First-principles data

Formula, Symmetry, System, Theory, Remark, Result
fluorite-type tin(IV) oxide, -, -, PBEsol, -, average DOS within approximately ±0.4 eV of the Fermi level 0.307 states/eV per atom
tetragonal MgY3Al2, #123, -, r²SCAN+SOC, -, average DOS within approximately ±0.4 eV of the Fermi level 0.531 states/eV per atom
tetragonal ScTiGe, #129, -, PBEsol+SOC, -, average DOS within approximately ±0.4 eV of the Fermi level 0.905 states/eV per atom
tetragonal Ti8CoIr, #83, superlattice period 1 + 1, SG4, -, average DOS within approximately ±0.4 eV of the Fermi level 1.241 states/eV per atom
orthorhombic NbCuNi, #28, superlattice period 2 + 2, TM, -, average DOS within approximately ±0.4 eV of the Fermi level 1.307 states/eV per atom
hexagonal HfZrCu2Ga2, #187, superlattice period 2 + 2, OFR2, -, average DOS within approximately ±0.4 eV of the Fermi level 0.650 states/eV per atom
tetragonal MgCdTeSe, #123, superlattice period 1 + 1, SCAN, -, average DOS within approximately ±0.4 eV of the Fermi level 0.166 states/eV per atom
tetragonal Hf4WRu, #123, -, r2SCAN, -, average DOS within approximately ±0.4 eV of the Fermi level 1.184 states/eV per atom
cubic Pd6AlIn, #225, superlattice period 1 + 1, OFR2, -, average DOS within approximately ±0.4 eV of the Fermi level 0.748 states/eV per atom
tetragonal Mo2Ag2CuAl3, #99, -, r²SCAN+rVV10, "doubtful: the average over energy may be far from the value at the Fermi level itself, and can even change the other way", average DOS within approximately ±0.4 eV of the Fermi level 0.559 states/eV per atom
triclinic CoIr2PdSi2Ge2, #1, superlattice period 2 + 2, PBEsol, -, average DOS within approximately ±0.4 eV of the Fermi level 0.306 states/eV per atom
YLuCr2O8, I-4m2, 1 + 1 superlattice, PBEsol, -, average DOS within approximately ±0.4 eV of the Fermi level 0.414 states/eV per atom; spin polarisation in the vicinity of the Fermi level 92.81 %; highest spin moment of any atom 0.906 μ_B
VPd2, Immm, -, rSCAN, -, average DOS within approximately ±0.4 eV of the Fermi level 0.805 states/eV per atom
orthorhombic Ti4Cu3Ni3, #67, superlattice period 2 + 2, r2SCAN, -, average DOS within approximately ±0.4 eV of the Fermi level 0.750 states/eV per atom
tetragonal LiPdAu, #115, superlattice period 2 + 2, rSCAN, -, average DOS within approximately ±0.4 eV of the Fermi level 0.385 states/eV per atom
monoclinic Sr2Fe2Bi2N, #12, -, MGGAC, "not the ground state; doubtful: the cells may be in different spin or electronic states, so their differences needn't come from the stated change", average DOS within approximately ±0.4 eV of the Fermi level 0.516 states/eV per atom
orthorhombic Au8CuAgIn2, #51, superlattice period 2 + 2, r2SCAN, -, average DOS within approximately ±0.4 eV of the Fermi level 0.279 states/eV per atom
γ-molybdenum monocarbide, -, -, LDA, -, average DOS within approximately ±0.4 eV of the Fermi level 0.237 states/eV per atom
tetragonal MgNbFeCo, #123, superlattice period 2 + 2, LDA, -, average DOS within approximately ±0.4 eV of the Fermi level 0.621 states/eV per atom
rock-salt zinc telluride, -, -, SCAN, -, average DOS within approximately ±0.4 eV of the Fermi level 0.447 states/eV per atom
tetragonal NbAl, #123, -, PBEsol, -, average DOS within approximately ±0.4 eV of the Fermi level 0.549 states/eV per atom; elastic stiffness coefficient c11 318.3 GPa; elastic stiffness coefficient c12 43.08 GPa; elastic stiffness coefficient c13 111.4 GPa; elastic stiffness coefficient c33 221.3 GPa; elastic stiffness coefficient c44 111.3 GPa
monoclinic MgCdScN, #13, superlattice period 2 + 2, LDA, -, average DOS within approximately ±0.4 eV of the Fermi level 0.696 states/eV per atom
Mo4IrRhCo2, P4/nmm, 2 + 2 superlattice, LDA, -, average DOS within approximately ±0.4 eV of the Fermi level 0.748 states/eV per atom
rhombohedral Li4ReWS6, #148, superlattice period 1 + 1, OFR2, -, average DOS within approximately ±0.4 eV of the Fermi level 0.501 states/eV per atom
hexagonal Cu3Sn, #194, -, PBEsol, -, average DOS within approximately ±0.4 eV of the Fermi level 0.263 states/eV per atom
orthorhombic La4GePTe2, #65, -, HSE06, -, average DOS within approximately ±0.4 eV of the Fermi level 0.262 states/eV per atom
MoNi3Pd4, P-4m2, -, MS1, -, average DOS within approximately ±0.4 eV of the Fermi level 1.168 states/eV per atom
cubic HfCr2, #227, -, MS-B86bl, -, average DOS within approximately ±0.4 eV of the Fermi level 0.713 states/eV per atom
NbSiAs, P4/nmm, -, LDA, -, average DOS within approximately ±0.4 eV of the Fermi level 0.242 states/eV per atom
trigonal Cs2MoI3Br3, #164, superlattice period 2 + 2, r2SCAN, -, average DOS within approximately ±0.4 eV of the Fermi level 0.483 states/eV per atom; spin polarisation in the vicinity of the Fermi level 76.34 %; highest spin moment of any atom 1.895 μ_B
CaLiGa3, I-4m2, -, OFR2, -, average DOS within approximately ±0.4 eV of the Fermi level 0.349 states/eV per atom
Zr2Mn2GaGeC2, P-6m2, 1 + 1 superlattice, PBEsol, -, average DOS within approximately ±0.4 eV of the Fermi level 0.534 states/eV per atom; spin polarisation in the vicinity of the Fermi level -10.11 %; highest spin moment of any atom 1.370 μ_B